{"compound": "Mg₄LaCu", "space_group": "P-62m", "system": "neutral vacant La site, 54-atom supercell", "method": "DFT-PBEsol", "electronic density of states near the Fermi level (within about 0.4 eV) [states/eV per atom]": 0.654}
{"compound": "sulphotsumoite (Bi₃Te₂S)", "system": "substitutional Cd impurity at the Bi site (next to 3 Bi), 1 out of 18", "method": "r²SCAN+D3(BJ)", "substitutional energy [eV]": 1.0}